Calculated properties

[PBEsol] pyrochlore Bi2Sn2O7, -2% biaxial strain in the (110) plane: ΔE vs. the undeformed cell = 10.31 meV atom⁻¹, avg. in-plane stress (+ = tension) = -5.887 GPa